Simulation summary

1. In3 N7 Sc4 (space group I4/mmm), -1% biaxial strain parallel to (001): DFT (r2SCAN) calculated smallest direct gap 0.964 eV
2. SiCl3 (space group R-3), -2.4% biaxial strain in the (0001) plane: rev-vdW-DF2 volume 27.2 Å³/atom